First-principles data

| Crystal | System | Theory | Remark | Result |
|---|---|---|---|---|
| amorphous Ta2O5 surface at a coverage of 4.7 OH per nm² | Ti atom (in C6H15O3Ti; bonded to 3 O, and to 3 O of the surface) of the adsorbed product of the step O-Ti(OiPr)3* + H2O → O-Ti(OH)(OiPr)2* + iPrOH (earlier: Ti(OiPr)4 binds at O-H and loses OiPr as iPrOH), coverage 0.79 × 10¹⁴ cm⁻² | r2SCAN ΔSCF on r2SCAN+rVV10 geometries | its lab check passed, but had no case like this; one small patch, and a learned potential made the glass; the surface is metastable, as it has a lower form; its calibration, in a metal, may not carry over; the product may have lower forms; less sure for a transition metal in a compound | core-level Ti 2p3/2 binding energy (from the vacuum level of the adsorbate-free surface, calibrated to one measured line) 462.22 eV |
| TiO2(101) (anatase, clean surface) | surface Ti atom (bonded to 5 O, and to Cl of the adsorbate; 0.8 Å below the adsorbate-free surface's top heavy atom; one of 2 alike) beside intact adsorbed MoOCl4, coverage 0.86 × 10¹⁴ cm⁻² | r2SCAN ΔSCF on r2SCAN+rVV10 geometries | its lab check passed, but had no case like this; partly dissociated, with a bond stretched by over 18%; its calibration, in a metal, may not carry over; at best metastable, as a reacted form is lower; less sure for a transition metal in a compound | core-level Ti 2p3/2 binding energy (from the vacuum level of the adsorbate-free surface, calibrated to one measured line) 463.27 eV |
| W(110), with half a layer of O in threefold hollows (2×1) | Ti atom (in Cl3Ti; bonded to 3 Cl, and to 2 O of the surface) of the adsorbed product of the step TiCl4 → TiCl3* + Cl*, coverage 0.88 per nm² | RPBE ΔSCF on r2SCAN+rVV10 geometries | its lab check passed, but had no case like this; its calibration, in a metal, may not carry over; the product may have lower forms; less sure for a transition metal in a compound | core-level Ti 2p3/2 binding energy (from the Fermi level, calibrated to one measured line) 455.46 eV |
| clean (0001) surface of cobalt | Ti atom (in Cl2Ti; bonded to 2 Cl, and to 4 Co of the surface) of the adsorbed product of the step TiCl3* → TiCl2* + Cl* (earlier: TiCl4 dissociates at its bond to Cl), coverage 1.19 × 10¹⁴ cm⁻² | RPBE ΔSCF on r2SCAN+rVV10 geometries | its lab check passed, but had no case like this; its calibration, in a metal, may not carry over; the product may have lower forms; about the mean of a spin-split line; less sure for a transition metal in a compound | core-level Ti 2p3/2 binding energy (from the Fermi level, calibrated to one measured line) 454.20 eV |
| clean C54 TiSi2(001) surface | surface Ti atom (bonded to 8 Si, and to Cl of the adsorbate; 0.1 Å above the adsorbate-free surface's top heavy atom; one of 2 alike) beside reacted SiCl2 (split into Si (on Si and Ti) and 2 × Cl (on Ti)), coverage 0.64 × 10¹⁴ cm⁻² | r2SCAN ΔSCF on r2SCAN+rVV10 geometries | its lab check passed, but had no case like this; the thin slab distorts; the surface is metastable, as it has a lower form; its calibration, in a metal, may not carry over; other products may be lower | core-level Ti 2p3/2 binding energy (from the Fermi level, calibrated to one measured line) 454.23 eV |
| monoclinic ZrO2(010) between TiN(001) electrodes with 5.5 more O per nm² | Ti atom (bonded to 5 N at 1.98 to 2.47 Å, 1 O at 2.02 Å and 1 F at 2.05 Å; bonded to the added F; 0.3 Å outside the electrode's outer plane) at interstitial F (2.1 Å into the monoclinic ZrO2(010) from the electrode's outer plane) in a stack | PBEsol ΔSCF on r2SCAN geometries | atoms' shifts narrowly missed their lab check; one small model of the interface; includes a wider rearrangement of the stack | core-level Ti 2p3/2 binding energy (from the Fermi level, calibrated to one measured line) 456.57 eV; core-level Ti 2p binding-energy shift (relative to the mean line inside the electrode without the defect) 1.08 eV; initial-state part of the Ti 2p shift (relative to the mean line inside the electrode without the defect) 1.08 eV; final-state (screening) part of the Ti 2p shift (relative to the mean line inside the electrode without the defect) 0.00 eV |
| clean (100)-oriented TiN surface | surface Ti atom (bonded to 5 N, and to F of the adsorbate; 0.1 Å above the adsorbate-free surface's top heavy atom) beside reacted CF (split into C (on N and Ti) and F (on Ti)), coverage 0.86 × 10¹⁴ cm⁻² | r2SCAN ΔSCF on r2SCAN+rVV10 geometries | its lab check passed, but had no case like this; its calibration, in a metal, may not carry over; other products may be lower | core-level Ti 2p3/2 binding energy (from the Fermi level, calibrated to one measured line) 455.61 eV |
| m-HfO2(010) with TiN(001) top and bottom electrodes | Ti atom (bonded to 1 C at 1.95 Å and 5 N at 2.08 to 2.21 Å; bonded to the added C; in the electrode's outer plane) at interstitial C (2.1 Å into the monoclinic HfO2(010) from the electrode's outer plane) in a stack | r2SCAN ΔSCF | atoms' shifts narrowly missed their lab check; one small model of the interface; the stack has a lower, rebuilt form; includes a wider rearrangement of the stack; atoms move off their sites | core-level Ti 2p3/2 binding energy (from the Fermi level, calibrated to one measured line) 455.37 eV; core-level Ti 2p binding-energy shift (relative to the mean line inside the electrode without the defect) 0.27 eV |
| β-Si3N4(0001) with 6.0 OH and 6.0 NH per nm² | Ti atom (in C8H25N4Ti; bonded to 4 N, and to O of the surface) of reacted Ti(NMe2)4 (turned into C8H25N4Ti (with H from the slab, on O)), coverage 0.67 per nm² | r2SCAN ΔSCF on r2SCAN+rVV10 geometries | its lab check passed, but had no case like this; the surface is metastable, as it has a lower form; its calibration, in a metal, may not carry over; other products may be lower; less sure for a transition metal in a compound | core-level Ti 2p3/2 binding energy (from the vacuum level of the adsorbate-free surface, calibrated to one measured line) 461.23 eV |
| clean (111) surface of aluminum | Ti atom (in Cl3Ti; bonded to 3 Cl, and to 4 Al of the surface) of the adsorbed product of the step TiCl4 → TiCl3* + Cl*, coverage 0.91 × 10¹⁴ cm⁻² | PBEsol ΔSCF on r2SCAN+rVV10 geometries | its lab check passed, but had no case like this; its calibration, in a metal, may not carry over; the product may have lower forms; less sure for a transition metal in a compound | core-level Ti 2p3/2 binding energy (from the Fermi level, calibrated to one measured line) 454.28 eV |
| m-HfO2(001) between two Ti3AlC(001) contacts | Ti atom (bonded to 1 O at 2.03 Å, 1 H at 2.06 Å, 1 C at 2.13 Å and 3 Al at 2.71 to 3.05 Å; bonded to the added H; in the electrode's outer plane) at interstitial H (1.8 Å into the monoclinic HfO2(001) from the electrode's outer plane) in a stack | r2SCAN ΔSCF | atoms' shifts narrowly missed their lab check; one small model of the interface; the stack's own moments are left out | core-level Ti 2p3/2 binding energy (from the Fermi level, calibrated to one measured line) 454.56 eV; core-level Ti 2p binding-energy shift (relative to the mean line inside the electrode without the defect) 0.39 eV |